First-principles data

r²SCAN run on NiSi2 in Fm-3m, Ni-Si divacancy (remark: not checked against measurements) finished: migration volume = -8.9 Å³, magnitude of the saddle's imaginary frequency = 4.3 THz
r²SCAN+rVV10 run on isolated slab with 6 metal-atom layers built from bulk antipolar Pbca HfO2 in the (010) orientation, indexed on a 10.0 × 5.2 × 5.0 Å cell, in-plane lattice relaxed, with areas as cut, bare (remark: not checked against measurements) finished: mean cation Bader charge in cation layer 1 (counted from the surface, mean of both faces) = 2.58 e, mean cation Bader charge in cation layer 2 (counted from the surface, mean of both faces) = 2.66 e, mean cation Bader charge in cation layer 3 (counted from the surface, mean of both faces) = 2.67 e
r²SCAN ΔSCF on r²SCAN+rVV10 geometries run on pristine TiN(100), C atom (bonded to 3 F and C) of intact adsorbed CF3COOH, coverage 0.86 per nm² (remark: its lab check passed, but had no case like this; at best metastable, as a reacted form is lower) finished: core-level C 1s binding energy (from the Fermi level, calibrated to one measured line) = 292.79 eV
r²SCAN on HSE06 geometries run on GaInO4Zn in P2/m, monoclinic, complex of a nitrogen-on-oxygen substitution and the indium vacancy, Ga and Zn ordered in rows, charge 0, spin 1, on the In site with 6 O at a mean 2.19 Å and the O site with 1 Ga and 3 In at a mean 2.15 Å, about C1 symmetry, nucleus: Ga with 5 O at 1.86 to 2.09 Å, 4.49 Å from the atom with the most spin (remark: the isotropic part lacks core polarization; in a test radical the isotropic part was over 25% off the all-electron value) finished: isotropic ⁶⁹Ga hyperfine coupling a = -2.38 MHz, axial ⁶⁹Ga hyperfine coupling b (A∥ = a + 2b) = 0.17 MHz
r²SCAN run on non-crystalline Ga-Zn oxide of metal composition Ga:Zn = 1:1, 12 O atoms (those within 4 Å of the defect) at an O vacancy (charge +2; the missing O was bonded to 1 Ga and 3 Zn; nearest metals Ga at 2.5 Å, Zn at 2.6 Å, Zn at 2.7 Å, Zn at 2.8 Å and Ga at 3.6 Å) (remark: not checked against measurements; a learned potential made the glass; includes a lasting rearrangement of the glass; without the cell's charged background, about 0.2 eV higher per unit of positive charge) finished: mean initial-state O 1s binding-energy shift (relative to the same atoms without the defect) = 0.29 eV
ωB97X-D3(BJ) run on gaseous CF3NF2, name: pentafluoromethylamine finished: C-F bond length = 1.323 Å, C-N distance = 1.491 Å, N-F bond length = 1.376 Å
LAK on r²SCAN geometries run on amorphous InGaZnO_x (In/Ga/Zn molar ratio 5/1/6), In atom (bonded to 5 O; 3.13 Å from the defect) at interstitial H (charge +1; as a hydroxyl; nearest metals Zn at 2.5 Å, In at 2.6 Å, In at 2.7 Å, In at 3.1 Å and Ga at 3.2 Å) (remark: such values missed their lab check, which had only other elements; a learned potential made the glass) finished: quadrupole coupling C_Q of ¹¹⁵In = 144 MHz
GGA-PBEsol run on wurtzite AlN with 12.5% Sc on the cation sublattice, stress-free, one quasi-random Al42Sc6N48 cell (remark: the same calculation in r2SCAN+rVV10 missed its lab check) finished: electromechanical coupling kt² = 11.7 %